Computed values

Within PBEsol, the (110) surface of Mn2CoZn (F-43m, No. 216) (slab thickness = 8.0 Å) (remark: doubtful) is found to have a mean distance to the nearest neighbour of 2.397 Å, a distance between the film's outermost nuclei of 7.291 Å and a shortest distance between two atoms of 2.357 Å.

The (010) surface of Ba4SrAu (P21/m, No. 11) (slab thickness = 8.4 Å) was studied in r²SCAN, where its mean distance to the nearest neighbour equals 3.405 Å, its distance between the film's outermost nuclei equals 8.216 Å and its shortest distance between two atoms equals 3.129 Å.

The (101) surface of La2NiGa10 (I4/mmm) (12.7 Å film) was studied in r²SCAN, where its mean distance to the nearest neighbour equals 2.606 Å, its distance between the film's outermost nuclei equals 12.30 Å and its shortest distance between two atoms equals 2.356 Å.

The (11-20) surface of HfZrSbAs (P-6m2) (5.8 Å film) was studied in r²SCAN, where its mean distance to the nearest neighbour equals 2.633 Å, its distance between the film's outermost nuclei equals 4.446 Å and its shortest distance between two atoms equals 2.533 Å.

A (001)-cut slab of BaSr (t ≈ 10 Å, outermost Ba atoms replaced with La) was studied in PBEsol, where its mean distance to the nearest neighbour equals 3.754 Å, its height between the outermost atoms equals 7.095 Å and its distance from a replaced site to the nearest atom of the rest of the film equals 3.707 Å.

Within HSE06, the (100) surface of Be2HgZn3S6 (C2, No. 5) (slab thickness = 11.1 Å) is found to have a mean distance to the nearest neighbour of 2.175 Å, a distance between the film's outermost nuclei of 10.06 Å and a shortest distance between two atoms of 2.034 Å.

Within r²SCAN, the (100) surface of Ca6ZnAl (I4/mmm, No. 139) (slab thickness = 10.5 Å) is found to have a mean distance to the nearest neighbour of 3.283 Å, a distance between the film's outermost nuclei of 8.079 Å and a shortest distance between two atoms of 3.063 Å.

The (010) surface of double perovskite La2ZnPtO6 (slab thickness = 11.4 Å) was studied in r²SCAN, where its mean distance to the nearest neighbour equals 2.076 Å, its distance between the film's outermost nuclei equals 10.48 Å and its shortest distance between two atoms equals 1.947 Å.

Within HSE06, the (100) surface of InAsO4 (I41/amd) (10.3 Å film) is found to have a mean distance to the nearest neighbour of 1.777 Å, a distance between the film's outermost nuclei of 9.376 Å and a shortest distance between two atoms of 1.678 Å.

The (10-10) surface of SrAu2AgZn2 (P-3m1, No. 164) (slab thickness = 15.4 Å) was studied in r²SCAN, where its mean distance to the nearest neighbour equals 2.711 Å, its distance between the film's outermost nuclei equals 13.97 Å and its shortest distance between two atoms equals 2.554 Å.

Within r²SCAN, the (0001) surface of Co3Ga4 (R-3m) (6.4 Å film) is found to have a mean distance to the nearest neighbour of 2.404 Å, a distance between the film's outermost nuclei of 4.889 Å and a shortest distance between two atoms of 2.374 Å.

Within r²SCAN, the (100) surface of TiVAs (P4/nmm, No. 129) (slab thickness = 5.3 Å) is found to have a mean distance to the nearest neighbour of 2.524 Å, a distance between the film's outermost nuclei of 3.757 Å and a shortest distance between two atoms of 2.476 Å.

Within PBEsol, a (100)-cut slab of VPd2 (t ≈ 12 Å, outermost Pd atoms replaced with Pt) is found to have a mean distance to the nearest neighbour of 2.565 Å, a height between the outermost atoms of 10.72 Å and a distance from a replaced site to the nearest atom of the rest of the film of 2.551 Å.

A (100) film of V3Ga2 (about 10 Å thick, with Al for the outermost Ga) was studied in PBEsol, where its mean distance to the nearest neighbour equals 2.482 Å, its height between the outermost atoms equals 9.064 Å and its distance from a replaced site to the nearest atom of the rest of the film equals 2.510 Å.

Within PBEsol, the (110) surface of HgGeSe (Pmn21, No. 31) (slab thickness = 9.9 Å) is found to have a mean distance to the nearest neighbour of 2.640 Å, a distance between the film's outermost nuclei of 7.928 Å and a shortest distance between two atoms of 2.450 Å.

Within PBEsol, a (100)-cut slab of La3GeN (thickness: approx. 10 Å, indexing: ordered cell, substitution: Ce for outermost La) is found to have a mean distance to the nearest neighbour of 2.531 Å, a height between the outermost atoms of 9.359 Å and a distance from a replaced site to the nearest atom of the rest of the film of 2.109 Å.

The (100) surface of Co2PdSi2 (P4/mbm, No. 127) (slab thickness = 13.2 Å) was studied in r²SCAN, where its mean distance to the nearest neighbour equals 2.341 Å, its distance between the film's outermost nuclei equals 11.81 Å and its shortest distance between two atoms equals 2.268 Å.

Within r²SCAN, the (110) surface of Nb2CrRu (P4/mmm, No. 123) (slab thickness = 8.7 Å) is found to have a mean distance to the nearest neighbour of 2.597 Å, a distance between the film's outermost nuclei of 6.602 Å and a shortest distance between two atoms of 2.511 Å.

The (101) surface of TaSn2 (I4/mcm, No. 140) (slab thickness = 10.8 Å) was studied in r²SCAN, where its mean distance to the nearest neighbour equals 2.815 Å, its distance between the film's outermost nuclei equals 9.419 Å and its shortest distance between two atoms equals 2.692 Å.

The (100) surface of Hf2TaSi2 (P4/mbm, No. 127) (slab thickness = 10.2 Å) was studied in r²SCAN, where its mean distance to the nearest neighbour equals 2.578 Å, its distance between the film's outermost nuclei equals 8.914 Å and its shortest distance between two atoms equals 2.431 Å.

Within r²SCAN, the (11-20) surface of Sr2P (R-3m, No. 166) (slab thickness = 11.1 Å) is found to have a mean distance to the nearest neighbour of 2.925 Å, a distance between the film's outermost nuclei of 8.803 Å and a shortest distance between two atoms of 2.846 Å.

The (110) surface of MgRuGa (I4mm, No. 107) (slab thickness = 13.5 Å) was studied in r²SCAN, where its mean distance to the nearest neighbour equals 2.575 Å, its distance between the film's outermost nuclei equals 11.39 Å and its shortest distance between two atoms equals 2.447 Å.

Within HSE06, the (010) surface of CdHg4ZnS6 (Cm) (18.4 Å film) is found to have a mean distance to the nearest neighbour of 2.453 Å, a distance between the film's outermost nuclei of 16.93 Å and a shortest distance between two atoms of 2.331 Å.

The (11-20) surface of HgSnS (P3m1, No. 156) (slab thickness = 7.9 Å) was studied in r²SCAN, where its mean distance to the nearest neighbour equals 2.708 Å, its distance between the film's outermost nuclei equals 7.774 Å and its shortest distance between two atoms equals 2.535 Å.